Simulation summary

| Crystal | Symmetry | System | Theory | Theoretical band gap E_g [eV] |
|---|---|---|---|---|
| Pd-Zn compound Pd5Zn | C2/m | - | r²SCAN+D3(BJ)-ATM+SOC | 0.00 |
| BaPt3P | P4mm | - | DFT-LDA | 0.00 |
| In2AgAsS2 | I-4m2 | pressurized to 4 GPa | PBE0 | 1.58 |
| In3Al2SbTe6 | C2/m | - | HSE12s | 0.00 |
| Ag-In-Sn compound Ag10InSn | C2/m | -1.5% (001) biaxial strain | HSE06 hybrid DFT | 0.00 |
| NbRuAs | F-43m | - | DFT-LDA | 0.24 |
| In4AsN3 | Pm-3m | - | HISS | 0.00 |
| Ta-Mo compound Ta4Mo | R-3m | - | HSE06 hybrid DFT | 0.00 |
| Ga3AlN2P2 | Cm | +1.5% uniaxial strain along [010] | DFT (PBEsol) | 0.20 |
| lanthanum gallium aluminum germanide (La2GaAl2Ge) | Amm2 | - | HSE06 hybrid DFT | 0.00 |
| vanadium tin platinum selenide (VSnPtSe6) | Cm | - | rVV10 | 0.00 |
| Pd-Pt-Al compound PdPt2Al3 | P4/mmm | same cell size and shape as PdNi2Al3 | rev-vdW-DF2 | 0.00 |